Crystal, Symmetry, Case, Method, Heat of formation [eV/atom], experiment
Sr2Sb2O2S3, "P-1, triclinic", -, DFT (r2SCAN), -1.71, -
K2TiIrO6, "Fm-3m, cubic", -, r²SCAN+U, -1.97, -
LiYF4, I41/a, -, hybrid DFT (HSE06), -3.94, -
potassium hexafluorotantalate, "Fm-3m, cubic", -, r²SCAN0, -3.58, -
TaCoB2, "Pnma, orthorhombic", -, DFT (r2SCAN), -0.61, -
KAg3S2, "Fd-3m, cubic", -, r²SCAN+rVV10, -0.47, -
Nb2NiOs5, "Cmcm, orthorhombic", -, DFT (r2SCAN), -0.12, -
LuAg4, "I4/m, tetragonal", -, DFT (r2SCAN), -0.20, -
Zr2IBr5, Amm2, -, r²SCAN+rVV10, -1.50, -
Tl2Cu3Pd2PtO8, "Pmm2, orthorhombic", -, r²SCAN+rVV10, -0.64, -
Ruddlesden-Popper Sr3Mo2O7, I4/mmm, -, DFT (r2SCAN), -2.70, -
Cr(OH)2F·H2O, P21, -, r²SCAN+U+rVV10, -1.59, -
ScTiSi2, "Pbcm, orthorhombic", -, DFT (r2SCAN), -0.80, -
FeCrS3, "C2/m, monoclinic", -, DFT (r2SCAN), -0.73, -
Cr2V3O6, "C2, monoclinic", -, r²SCAN+U, -2.18, -
VO, Pm-3m, -, DFT-PBE, -1.99, "VO (face-centred cubic, Fm-3m): formation enthalpy -431.8 kJ/mol (298 K)"
Rb2PtH6, Fm-3m, -, DFT (r2SCAN), -0.47, -
CsAlTeS, Ima2, -, HSEsol, -1.11, -
rutile-type iridium oxide, -, -, DFT (r2SCAN), -0.95, "formation enthalpy -57.7 kcal/mol, or -0.834 eV/atom (TiO2 type, 298 K)"
lead iodide, "P-62c, hexagonal", -, DFT-PBE, -0.57, "PbI2 (trigonal, P-3m1): formation enthalpy -175.5 kJ/mol, or -0.6063 eV/atom (298 K)"
NaFeS2, "P1, triclinic", -, DFT (r2SCAN), -0.84, -
Rb3Mg2PbBi3, P2/c, -, r²SCAN+rVV10, -0.50, -
RbClO4, P4/nbm, -, DFT (r2SCAN), -0.68, "RbClO4 (orthorhombic, Pnma): formation enthalpy -437 kJ/mol (298 K)"
Cs2MgI4, "Fd-3m, cubic", -, DFT (r2SCAN), -1.50, -
Sr2RhTaO6, "I4/m, tetragonal", -, DFT (r2SCAN), -2.75, -
Fe3F8, "C2/m, monoclinic", -, r²SCAN+U, -2.53, -
Sr2ClF3, "P-3m1, trigonal", -, DFT (r2SCAN), -3.87, -
AgInI2, "I4/mcm, tetragonal", -, rev-vdW-DF2, -0.34, -
LiRa2IO6, Fm-3m, -, DFT (r2SCAN), -1.93, -
LiTlF4, P3, -, DFT (r2SCAN), -2.37, -
TlAlSi2Te6, "P1, triclinic", -, r²SCAN+rVV10, -0.26, -
Ag2Y2SnTe5, "R3m, rhombohedral", non-spin-polarized, DFT (r2SCAN), -0.90, -